## α-SnO
LDA results
remark: without LO-TO splitting
highest zone-center phonon frequency: 473 cm-1

## MgCd3S2Se2 in P3m1
PBEsol results
volume: 25.8 Å³/atom

## Li2BaV2O7 in Cmcm
PBE+U results
largest spin moment on one atom: 0.000 μB

## Cu4SnSb10 in R3m
LDA results
calculated band gap: 0.00 eV

## AlB7As8 in Fmm2, orthorhombic
MACE-MPA-0+D3(BJ) (machine-learned potential) results
volume: 19.2 Å³/atom

## K2Au2GeSe4 in Fddd, orthorhombic
SevenNet-l3i5+D3(BJ) (machine-learned potential) results
shear modulus (Hill average): 6.18 GPa
Young's modulus (Hill average): 16.96 GPa
Poisson's ratio (Hill average): 0.372
longitudinal speed of sound in a polycrystal: 2.297 km/s
transverse speed of sound in a polycrystal: 1.038 km/s
elastic Debye temperature: 115.2 K

## AuGaSe2 in R3m
MACE-MPA-0 (machine-learned potential) results
shear modulus (Hill average): 8.09 GPa
Young's modulus (Hill average): 22.44 GPa
elastic constant C11: 74.63 GPa
elastic constant C12: 61.66 GPa
elastic constant C13: 10.82 GPa
elastic constant C33: 33.02 GPa

## TaNbO4 in Cmmm, orthorhombic
PET-OMat-S (machine-learned potential) results
volume: 12.2 Å³/atom